Computed values

According to PBEsol, the (010) surface of ZrCoSi (Pnma) (5.7 Å film) has a surface formation energy of 2.58 J/m^2.

At the HSE06 level, the Al2PAs (100) surface (Pmn21) (film thickness 9.8 Å) shows a surface formation energy of 0.80 J/m^2.

According to HSE06, the (11-20) surface of NaSe (sodium diselenide) (P63/mmc) (film thickness 9.3 Å) has a surface formation energy of 0.34 J/m^2.

At the PBEsol level, the (100) surface of BaCaPt (P4/nmm) (11.8 Å film) shows a surface formation energy of 0.48 J/m^2.

At the MACE-MPA-0 (machine-learned potential) level, the Cu2SnP2 (10-11) surface (P-3m1) (film thickness 5.9 Å) shows a surface formation energy of 0.35 J/m^2.

At the r2SCAN level, the RhPd (11-20) surface (P3m1) (film thickness 5.4 Å) shows a surface formation energy of 2.16 J/m^2.

According to PBEsol, the NpAl4 (100) surface (Imma) (film thickness 6.6 Å) (remark: not the ground state) has a surface formation energy of 1.41 J/m^2.

At the HSE12 level, the TiNb (110) surface (P4/mmm) (film thickness 9.7 Å) (remark: doubtful: it includes the strain energy of another functional's geometry) shows a surface formation energy of 2.30 J/m^2.

At the SG4 level, the Y3Au2Ga (110) surface (P4/mmm) (film thickness 7.5 Å) (remark: doubtful: it includes the strain energy of another functional's geometry) shows a surface formation energy of 1.19 J/m^2.

According to r2SCAN, the TiPtCuAl (110) surface (F-43m) (film thickness 8.6 Å) has a surface formation energy of 1.83 J/m^2.

At the PBEsol level, the (11-20) surface of ScZrPSe (R3m) (5.5 Å film) shows a surface formation energy of 1.45 J/m^2.

At the HSE06 level, the (11-20) surface of HgIn4As4Se (R3m) (6.5 Å film) (remark: doubtful: it includes the strain energy of another functional's geometry) shows a surface formation energy of 0.49 J/m^2.

According to MEAM (force field), the PtNi5 (10-10) surface (P-3m1) (film thickness 4.4 Å) has a surface formation energy of 1.73 J/m^2.

At the r2SCAN level, the (010) surface of Cu2GeS3 (copper germanium sulfide) (Imm2) (film thickness 16.5 Å) shows a surface formation energy of 0.38 J/m^2.

At the vdW-DF2 level, the (101) surface of RbSrSb (P4/nmm) (9.3 Å film) shows a surface formation energy of 0.40 J/m^2.

According to r²SCAN+SOC, the W2MoSiC4 (11-20) surface (P3m1) (film thickness 4.7 Å) has a surface formation energy of 1.94 J/m^2.

According to MACE-MPA-0 (machine-learned potential), the FeRh4 (101) surface (I4/mmm) (film thickness 7.9 Å) (remark: not the ground state) has a surface formation energy of 2.35 J/m^2.

According to PET-OMat-S (machine-learned potential), the YbNi4As2 (001) surface (P42/mnm) (film thickness 5.5 Å) has a surface formation energy of 1.53 J/m^2.

According to PBEsol, the ZrMoN2 (010) surface (Pnma) (film thickness 6.1 Å) has a surface formation energy of 2.51 J/m^2.

At the HSE06 level, the ZrVGe (001) surface (I4/mmm) (film thickness 21.6 Å) (remark: doubtful: it includes the strain energy of another functional's geometry) shows a surface formation energy of 1.80 J/m^2.

At the r²SCAN+SOC level, the (010) surface of MgCdZnTe3 (Cm) (8.9 Å film) (remark: doubtful: it includes the strain energy of another functional's geometry) shows a surface formation energy of 0.30 J/m^2.

At the PBEsol level, the Li2BaSrBi2 (11-20) surface (P-3m1) (film thickness 9.9 Å) shows a surface formation energy of 0.59 J/m^2.

At the MACE-MPA-0 (machine-learned potential) level, the Sc4FeZn3 (110) surface (P4/mmm) (film thickness 11.3 Å) shows a surface formation energy of 1.29 J/m^2.

According to WC, the (001) surface of Pd2AuCu2 (C2/m) (12.9 Å film) (remark: doubtful: it includes the strain energy of another functional's geometry) has a surface formation energy of 1.99 J/m^2.

According to PBEsol, the LiBaGaP2 (100) surface (C2/m) (film thickness 5.4 Å) has a surface formation energy of 0.92 J/m^2.

According to r²SCAN+SOC, the Ti2Ta2Zn (001) surface (Fmmm) (film thickness 11.0 Å) has a surface formation energy of 2.42 J/m^2.

At the SevenNet-l3i5 (machine-learned potential) level, the HfTa5Mo4 (110) surface (P4/mmm) (film thickness 4.5 Å) shows a surface formation energy of 1.97 J/m^2.

According to PET-MAD-S 1.6 (machine-learned potential), the SnSi4C (100) surface (Imm2) (film thickness 5.4 Å) has a surface formation energy of 1.05 J/m^2.

At the optB88-vdW level, the Ir2Ni (001) surface (Immm) (film thickness 11.7 Å) (remark: doubtful: it includes the strain energy of another functional's geometry) shows a surface formation energy of 3.65 J/m^2.

At the PBEsol level, the (010) surface of CdHgSe2 (Cm) (4.3 Å film) shows a surface formation energy of 0.22 J/m^2.

At the BEEF-vdW level, the MgHf2In3 (100) surface (Cmmm) (film thickness 4.2 Å) (remark: doubtful: it includes the strain energy of another functional's geometry) shows a surface formation energy of 1.37 J/m^2.

At the BLYP level, the Co8Al (101) surface (I4/mmm) (film thickness 9.4 Å) (remark: doubtful: it includes the strain energy of another functional's geometry) shows a surface formation energy of 2.15 J/m^2.